Calculated properties

Al₃NiRu [No. 63] by DFT-HSE06 => calculated electronic band gap 0.00 eV
VSe₂ (vanadium diselenide) [No. 166], in the SnSe₂ lattice by r2SCAN+D3(BJ) => calculated electronic band gap 0.00 eV
RhCu2Al3 [P-3m1] by DFT-r2SCAN => calculated electronic band gap 0.00 eV
As₂C₂F₁₂N₂Te₄ [No. 14] by rVV10 => calculated electronic band gap 1.38 eV
CoCsCuS₂ [No. 119], +1.5% uniaxial deformation along [001] by optB86b-vdW => calculated electronic band gap 0.00 eV
MnCuSn [Pnma] by DFT-PBEsol => calculated electronic band gap 0.00 eV
MgS₂Sn [No. 122] by DFT-HSE06 => calculated electronic band gap 1.20 eV
tetragonal tin monoxide, uniaxial strain ∥ [110]: +2.4%, transverse dimensions constant by rVV10 => calculated electronic band gap 0.54 eV [experimental value: unstrained SnO (P4/nmm): band gap = 0.7 eV]
CNVZr [No. 99], in the TiZrCN lattice by DFT (LDA) => calculated electronic band gap 0.00 eV
C₆H₁₆Al₂Cl₄N₂ [No. 2], external pressure of 0.5 GPa by GLLB-SC => calculated electronic band gap 9.03 eV
O₆SrTeW [No. 143], in the BaTeWO₆ lattice by DD-r2SCANH => calculated electronic band gap 5.16 eV
SiSn [P63mc] by rSCAN => calculated electronic band gap 0.43 eV